First-principles data

LaBi2O4I (space group P4/mmm), (100) surface by r2SCAN+rVV10 → semilocal ionisation energy 5.32 eV, semilocal electron affinity 3.69 eV
(001)-oriented CsLiO surface (space group P4/nmm, #129) by r2SCAN+rVV10 → semilocal ionisation energy 1.58 eV, semilocal electron affinity -1.58 eV
(0001)-oriented CuAlP2S6 surface (space group P-3, #147) by r2SCAN+rVV10 → semilocal ionisation energy 6.46 eV, semilocal electron affinity 4.00 eV
(101)-oriented magnesium gallium selenide surface (space group I-42m, #121) by r2SCAN+rVV10 → semilocal ionisation energy 6.44 eV, semilocal electron affinity 4.75 eV
(110)-oriented ZnInIO6 surface (space group P42nm, #102) by r2SCAN+rVV10 → semilocal ionisation energy 8.55 eV, semilocal electron affinity 7.04 eV
(01-12)-oriented PbZnF6 surface (space group R-3, #148), against: GaN by r2SCAN+rVV10 → semilocal ionisation energy 10.24 eV, semilocal electron affinity 7.71 eV
rhombohedral YOF (space group R-3m), (0001) surface by r2SCAN+rVV10 → semilocal ionisation energy 6.82 eV, semilocal electron affinity 1.35 eV
(100)-oriented β-niobium(V) oxynitride surface by r2SCAN+rVV10 → semilocal ionisation energy 7.23 eV, semilocal electron affinity 5.25 eV
(100)-oriented Sc5Sn4O8F7 surface (space group C2/m, #12) by r2SCAN+rVV10 → semilocal ionisation energy 5.06 eV, semilocal electron affinity 2.81 eV
(100)-oriented PbHfO4 surface (space group Cmmm, #65) by r2SCAN+rVV10 → semilocal ionisation energy 7.72 eV, semilocal electron affinity 6.21 eV
(01-12)-oriented TlGaF6 surface (space group R-3, #148) by r2SCAN+rVV10 → semilocal ionisation energy 10.98 eV, semilocal electron affinity 7.61 eV
HgTh(AsO4)2 (space group I-4), (100) surface by r2SCAN+rVV10 → semilocal ionisation energy 7.61 eV, semilocal electron affinity 4.87 eV
LiInF4 (space group Pbcn), (010) surface, against: InP by r²SCAN → semilocal ionisation energy 9.47 eV, semilocal electron affinity 4.30 eV
(100)-oriented LiNpO4 surface (space group P21/c, #14) by r2SCAN+rVV10 → semilocal ionisation energy 5.73 eV, semilocal electron affinity 4.26 eV
(100)-oriented BeAl2Te4 surface (space group I-4, #82) by r2SCAN+rVV10 → semilocal ionisation energy 5.92 eV, semilocal electron affinity 4.01 eV
MgSeO3 (space group R-3), (0001) surface by r2SCAN+rVV10 → semilocal ionisation energy 5.82 eV, semilocal electron affinity 1.26 eV
(0001)-oriented Li2Er8H8S9 surface (space group R-3m, #166) by r²SCAN (remark: 4f levels left out) → semilocal ionisation energy 3.08 eV, semilocal electron affinity 0.89 eV
(100)-oriented potassium metaarsenite surface (space group Pbcm, #57) by r2SCAN+rVV10 → semilocal ionisation energy 5.87 eV, semilocal electron affinity 1.75 eV
UV2O8 (space group C2/m), (001) surface by r2SCAN+rVV10 → semilocal ionisation energy 8.54 eV, semilocal electron affinity 6.66 eV
(0001)-oriented SrCdI3 surface (space group R-3, #148) by r2SCAN+rVV10 → semilocal ionisation energy 5.20 eV, semilocal electron affinity 3.28 eV
(10-11)-oriented WTeO6 surface (space group R-3, #148), atoms: as cut by r2SCAN+rVV10 → semilocal ionisation energy 6.06 eV, semilocal electron affinity 3.57 eV
(010)-oriented Al4GeAs2I2 surface (space group C2221, #20) by r2SCAN+rVV10 → semilocal ionisation energy 4.74 eV, semilocal electron affinity 3.04 eV
(102)-oriented tungstic oxide surface (space group P21/c, #14), atoms: as cut by r2SCAN+rVV10 → semilocal ionisation energy 7.26 eV, semilocal electron affinity 4.91 eV
(01-12)-oriented delafossite copper(I) gallium oxide surface by r2SCAN+rVV10 → semilocal ionisation energy 5.10 eV, semilocal electron affinity 3.79 eV
(112)-oriented HgZnGeS4 surface (space group I-4, #82) by r2SCAN+rVV10 → semilocal ionisation energy 7.40 eV, semilocal electron affinity 5.57 eV
Ga2S3 (space group Cmc21), (010) surface by r2SCAN+rVV10 → semilocal ionisation energy 6.81 eV, semilocal electron affinity 4.73 eV
rock-salt TlCl (space group Fm-3m), (100) surface by r2SCAN+rVV10 → semilocal ionisation energy 5.28 eV, semilocal electron affinity 2.77 eV
(111)-oriented antifluorite potassium chloroplatinate surface by r2SCAN+rVV10 → semilocal ionisation energy 7.01 eV, semilocal electron affinity 5.02 eV
(001)-oriented InSnF7 surface (space group P21, #4) by r2SCAN+rVV10 → semilocal ionisation energy 11.48 eV, semilocal electron affinity 7.34 eV
(110)-oriented InGaTeO6 surface (space group P42nm, #102) by r2SCAN+rVV10 → semilocal ionisation energy 8.15 eV, semilocal electron affinity 6.35 eV
(010)-oriented Bi5SbO8(PO4)2 surface (space group P2, #3) by r2SCAN+rVV10 → semilocal ionisation energy 7.38 eV, semilocal electron affinity 5.82 eV
(0001)-oriented TlBiCl6 surface (space group P312, #149) by r2SCAN+rVV10 → semilocal ionisation energy 7.71 eV, semilocal electron affinity 5.77 eV